monoclinic HfO2 (P2_1/c, #14), Al–Al complex (Al_Hf–Al_Hf), charge state 0 | DFT (r2SCAN) (remark: such values missed their lab check, which had only other elements; the frozen core may make Hf's shifts 10 to 20% too large) | defect-induced change in the 4f binding energy of one hafnium atom 3.3 Å from the center of the defect (initial-state model, relative to the perfect crystal) 0.07 eV | initial-state contribution to the Hf 4f XPS binding-energy shift from the pristine crystal, averaged over 2 atoms 5.0 Å from the defect centre -0.15 eV
ordered Hf0.5Zr0.5O2 (Pc, #7), oxygen divacancy (Vac_O–Vac_O), polar orthorhombic structure, (001) planes alternately occupied by hafnium and zirconium, -2 charge state, first oxygen site having 2 Hf neighbors at 2.04–2.13 Å and 1 Zr at 2.17 Å, the second having 2 Hf at 2.13–2.25 Å and 2 Zr at 2.13–2.26 Å | DFT (r2SCAN) (remark: such values missed their lab check, which had only other elements; the frozen core may make Hf's shifts 10 to 20% too large) | defect-induced change in the 4f binding energy of one hafnium atom 1.6 Å from the center of the defect (initial-state model, relative to the perfect crystal) -0.65 eV | defect-induced change in the 4f binding energy of one hafnium atom 2.9 Å from the center of the defect (initial-state model, relative to the perfect crystal) -0.51 eV | defect-induced change in the 4f binding energy of one hafnium atom 3.2 Å from the center of the defect (initial-state model, relative to the perfect crystal) -0.65 eV